When Sn3Ta on amorphous HfO2 is calculated with r2SCAN with HSE06 band edges (remark: a learned potential made the glass; doubtful), the Schottky barrier height for holes is 3.71 eV.

When an In3Ni gate electrode on amorphous Al2O3 is calculated with r2SCAN with HSE06 band edges (remark: a learned potential made the glass; doubtful), the Schottky barrier height for holes is 4.34 eV.

We ran r2SCAN with HSE06 band edges on a Lu3Ti gate electrode on amorphous Al2O3 (remark: a learned potential made the glass; doubtful) and found that its Schottky barrier height for holes is 5.00 eV.

We ran r2SCAN with HSE06 band edges on a GaTi gate electrode on amorphous ZrO2 (remark: a learned potential made the glass; doubtful) and found that its Schottky barrier height for holes is 3.95 eV.